With DFT-HSE06, we obtain for Mg4Ba4As3PO2 (space group No. 38) a ΔE_mix vs. I4/mmm Ba2Mg2As2O and I4/mmm Ba2Mg2P2O of 1.563 meV atom⁻¹.